Computed values

monoclinic HfO2 (P2_1/c), S_O–O_i pair
functional: PBE0
remark: S_O–O_i(+6) has rearranged away from the named sites; S_O–O_i(+6) may not be converged; S_O–O_i(+4) has rearranged away from the named sites
trap level E_t − E_v (+6/+4): 1.25 eV